Calculated properties

Co substituting for Si at the Σ5 (310)[001] symmetric tilt grain boundary in fluorite NiSi2, one solute atom per 0.92 nm² by RPBE (remark: not checked against measurements; a lower, rearranged form isn't counted; the fracture surfaces are metastable; the cut leaves faces that lie above the crystal's plain ones) -> solute-induced change in the work of separation per solute atom in the Rice-Wang model, solute staying where cleavage leaves it (negative = embrittling) 0.73 eV
V at the Ru(0001)/TiN(111) coincidence interface with Ti-terminated TiN, A = 1.01 nm² per solute, coincidence lattice of 16:13 surface meshes, azimuthal rotation 13.9°, TiN strained by 0.3% and 0.3% by DFT (r2SCAN) (remark: this method missed its lab check; an idealized interface, with no sites tried inside the TiN; the conductor would break within itself first) -> solute-induced change in the work of separation per solute atom in the Rice-Wang model, solute on the Ru side after fracture (negative = embrittling) -0.46 eV, change in work of separation per area for cleavage that leaves the solute on ruthenium -0.07 J/m2
zinc at the coincidence-lattice interface between Cu(111) and the N-terminated (000-1) face of wurtzite-structure AlN, A = 0.72 nm² per solute, coincidence lattice of 13:9 surface meshes, azimuthal rotation 13.9°, AlN strained by -2.2% and -2.2% by RPBE (remark: the same calculation in r2SCAN missed its lab check; an idealized interface, with no sites tried inside the AlN; the cell's two interfaces act on each other across the thin layer; the conductor would break within itself first; the fracture surfaces are metastable; includes a transfer of charge that parted faces wouldn't have) -> Rice-Wang change in work of separation per solute atom, solute on the AlN fracture surface (negative if embrittling) -1.32 eV
Ag segregated at the Σ7 (321)[-111] symmetric tilt grain boundary in fcc Ir, one solute per 0.83 nm² of boundary area by DFT (PBEsol) (remark: only its sign in r2SCAN was checked against measurements) -> Rice-Wang change in cleavage work per impurity atom (negative when embrittling), impurity at its minimum-energy site on either cleaved surface -1.92 eV
Pb-doped Σ3 (111)[1-10] symmetric tilt grain boundary of fcc Cu, one solute per 0.66 nm² of boundary area by DFT (r2SCAN) (remark: only its sign was checked against measurements) -> Rice-Wang change in cleavage work per impurity atom (negative when embrittling), impurity at its minimum-energy site on either cleaved surface -2.41 eV, solute-induced change in work of separation, with the solute at its most stable site on either fracture surface -0.58 J/m2
interstitial C at the coincidence interface of Al-terminated θ-CuAl2(001) with TiN(001), one solute atom per 0.72 nm², matched at 1:4 surface cells, rotated by 0°, TiN strained by 0.3% and 0.3% by RPBE (remark: the same calculation in r2SCAN missed its lab check; an idealized interface, with no sites tried inside the TiN) -> Rice-Wang change in work of separation per solute atom, solute on the CuAl2 fracture surface (negative if embrittling) 0.05 eV
interfacial Ge in the Cu(111)/two-layer graphene coincidence supercell, one solute atom per 0.66 nm², matched at 12:13 surface cells, rotated by 16.1°, graphene strained by -1.5% and -1.5% by rev-vdW-DF2 (remark: the same calculation in r2SCAN missed its lab check; an idealized interface, with no sites tried inside the graphene) -> solute-induced change in the work of separation per solute atom in the Rice-Wang model, solute on the Cu side after fracture (negative = embrittling) -0.06 eV
Mn substituting for Al at the coincidence interface of Al3Sc(111) with two sheets of graphene, one solute atom per 0.87 nm², matched at 3:16 surface cells, rotated by 30°, graphene strained by 1.8% and 1.8% by r2SCAN+rVV10 (remark: the same calculation in r2SCAN missed its lab check; an idealized interface, with no sites tried inside the graphene) -> Rice-Wang change in work of separation per solute atom, solute on the Al3Sc fracture surface (negative if embrittling) 0.03 eV, change in work of separation per unit area, solute on the Al3Sc fracture surface 0.01 J/m2
Ta at the coincidence interface of Cu(111) with Ta-terminated trigonal Ta2N(0001), one solute atom per 0.72 nm², matched at 13:9 surface cells, rotated by 13.9°, Ta2N strained by -1.2% and -1.2% by DFT (r2SCAN) (remark: this method missed its lab check; an idealized interface, with no sites tried inside the Ta2N; the conductor would break within itself first) -> solute-induced change in the work of separation per solute atom in the Rice-Wang model, solute on the Cu side after fracture (negative = embrittling) 0.46 eV, change in work of separation per area for cleavage that leaves the solute on copper 0.10 J/m2
Ru at the coincidence interface of Mo(110) with Ru(0001), one solute atom per 1.05 nm², matched at 15:16 surface cells, rotated by 24.7°, Ru strained by 3% and 0.9% by DFT (PBEsol) (remark: the same calculation in r2SCAN missed its lab check; an idealized interface, with no sites tried inside the Ru) -> solute-induced change in the work of separation per solute atom in the Rice-Wang model, solute on the Ru side after fracture (negative = embrittling) 1.24 eV
titanium at the coincidence-lattice interface between Ru(0001) and the N-terminated (0001) face of WC-type TaN, A = 1.01 nm² per solute, coincidence lattice of 16:13 surface meshes, azimuthal rotation 13.9°, TaN strained by 2.2% and 2.2% by RPBE (remark: the same calculation in r2SCAN missed its lab check; an idealized interface, with no sites tried inside the TaN; the fracture surfaces are metastable) -> Rice-Wang change in work of separation per solute atom, solute on the TaN fracture surface (negative if embrittling) -0.39 eV
O at the Σ5 (210)[001] symmetric tilt grain boundary in fcc Ag, one solute atom per 0.75 nm² by RPBE (remark: only its sign in r2SCAN was checked against measurements) -> Rice-Wang change in cleavage work per impurity atom (negative when embrittling), impurity at its minimum-energy site on either cleaved surface -0.47 eV
Ti→Mn substitution at the coincident-site-lattice interface of C54 TiSi2(001) and cubic 3C-SiC(111) (Si-terminated), 1 solute atom/0.59 nm², supercell matching 3:7 surface cells, rotation θ = 10.7°, ε(SiC) = 1.6%, 1%, with a < b < c by DFT (PBEsol) (remark: the same calculation in r2SCAN missed its lab check; an idealized interface, with no sites tried inside the SiC; includes a transfer of charge that parted faces wouldn't have) -> Rice-Wang change in work of separation per solute atom, solute on the SiC fracture surface (negative if embrittling) 1.98 eV
Mn substituting for Si at the tetragonal MoSi2(110)/Ta-terminated WC-type TaN(0001) coincidence interface, A = 0.71 nm² per solute, coincidence lattice of 4:9 surface meshes, azimuthal rotation 0.1°, TaN strained by 2.8% and 2.5% by RPBE (remark: the same calculation in r2SCAN missed its lab check; an idealized interface, with no sites tried inside the TaN; the conductor would break within itself first) -> Rice-Wang change in work of separation per solute atom, solute on the TaN fracture surface (negative if embrittling) 0.79 eV
Cu substituting for Ni at the (111) twin boundary in MnP-type NiSi, one solute atom per 1.14 nm² by DFT (r2SCAN) (remark: not checked against measurements; the cut leaves faces that lie above the crystal's plain ones) -> solute-induced change in the work of separation per solute atom in the Rice-Wang model, solute staying where cleavage leaves it (negative = embrittling) -0.11 eV, areal change in separation energy caused by the solute, with no solute rearrangement to other sites on the fracture surface -0.02 J/m2, energy to transfer the solute from a substitutional site in bulk NiSi to the free-surface site where cleavage leaves it -0.65 eV
Cl substituting for Co at the coincidence interface of B20 CoSi(001) with TiN(001), A = 0.77 nm² per solute, coincidence lattice of 4:9 surface meshes, azimuthal rotation 0°, TiN strained by -2.4% and -2.4% by RPBE (remark: the same calculation in r2SCAN missed its lab check; an idealized interface, with no sites tried inside the TiN; the interface was relaxed in a higher electronic state; the host has moments that may be an artifact) -> Rice-Wang change in work of separation per solute atom, solute on the TiN fracture surface (negative if embrittling) -3.63 eV
In at the coincidence interface of Ru(0001) with O-terminated α-quartz SiO2(0001), one solute atom per 0.82 nm², matched at 13:4 surface cells, rotated by 13.9°, SiO2 strained by -0.9% and -0.9% by DFT (r2SCAN) (remark: this method missed its lab check; an idealized interface, with no sites tried inside the SiO2; the fracture surfaces are metastable; the bare oxygen-rich face may have a lower form) -> solute-induced change in the work of separation per solute atom in the Rice-Wang model, solute on the Ru side after fracture (negative = embrittling) -0.65 eV, change in work of separation per area for cleavage that leaves the solute on ruthenium -0.13 J/m2
Zr-substituted Hf site at the (101) twin boundary of monoclinic-phase HfO2, q = 0, 1 solute atom per 0.82 nm² by DD-PBE0 (remark: not checked against measurements) -> Rice-Wang change in cleavage work per impurity atom (negative when embrittling), impurity at its minimum-energy site on either cleaved surface -0.06 eV
NiSi2(111)/TiN(111) coincidence interface with Si and Ti terminations respectively, Al on a Si site, A = 0.88 nm² per solute, coincidence lattice of 7:12 surface meshes, azimuthal rotation 10.9°, TiN strained by -2.8% and -2.8% by DFT (PBEsol) (remark: the same calculation in r2SCAN missed its lab check; an idealized interface, with no sites tried inside the TiN; the conductor would break within itself first) -> Rice-Wang change in work of separation per solute atom, solute on the NiSi2 fracture surface (negative if embrittling) 0.08 eV
Mg solute at the Σ5(210)[001] STGB in fcc Al, one solute per 0.89 nm² of boundary area by DFT (PBEsol) (remark: only its sign in r2SCAN was checked against measurements) -> solute-induced change in the work of separation per solute atom in the Rice-Wang model, solute staying where cleavage leaves it (negative = embrittling) -0.04 eV
Al on the Co sublattice at the Σ5 (310)[001] symmetric tilt GB of CoSi2 with the fluorite structure, one solute per 0.89 nm² of boundary area by DFT (PBEsol) (remark: not checked against measurements; the fracture surfaces are metastable) -> Rice-Wang change in cleavage work per impurity atom (negative when embrittling), impurity at its minimum-energy site on either cleaved surface -0.84 eV
nitrogen incorporated interstitially at the coincidence phase boundary between (111)-oriented CoSi2 and (111)-oriented cubic (3C) SiC with each terminated by Si, A = 1.10 nm² per solute, coincidence lattice of 9:13 surface meshes, azimuthal rotation 13.9°, SiC strained by 1.5% and 1.5% by DFT (PBEsol) (remark: the same calculation in r2SCAN missed its lab check; an idealized interface, with no sites tried inside the SiC) -> Rice-Wang change in work of separation per solute atom, solute on the CoSi2 fracture surface (negative if embrittling) 0.36 eV
B substituting for Si at the coincidence interface of Pnma NiSi(010) with Ta-terminated WC-type TaN(0001), one solute atom per 1.42 nm², matched at 5:19 surface cells, rotated by 7.4°, TaN strained by 3.5% and -3% by DFT (r2SCAN) (remark: this method missed its lab check; an idealized interface, with no sites tried inside the TaN; the host has moments that may be an artifact; the conductor would break within itself first) -> Rice-Wang change in work of separation per solute atom, solute on the NiSi fracture surface (negative if embrittling) 0.07 eV, change in work of separation per unit area, solute on the NiSi fracture surface 0.01 J/m2
P substituting for Si at the coincidence interface of tetragonal WSi2(110) with Si-terminated 3C-SiC(111), one solute atom per 0.71 nm², matched at 4:9 surface cells, rotated by 0.2°, SiC strained by -1.7% and -2.5% by RPBE (remark: the same calculation in r2SCAN missed its lab check; an idealized interface, with no sites tried inside the SiC) -> Rice-Wang change in work of separation per solute atom, solute on the WSi2 fracture surface (negative if embrittling) 0.33 eV